Simulation summary

| formula | symmetry | system | method | C_Q(⁹¹Zr) [MHz] | atomic spin population (Voronoi partitioning) [electrons] |
|---|---|---|---|---|---|
| monoclinic ZrO2 | P21/c | C on O's site next to Y on Zr's site, charge 0, spin 1/2, on the O site with 3 Zr at a mean 2.09 Å, about C1 symmetry, nucleus: Zr with 7 O at 2.07 to 2.26 Å, 3.12 Å from the atom with the most spin | PBEsol on HSE06 geometries | -40.5 | 0.012 |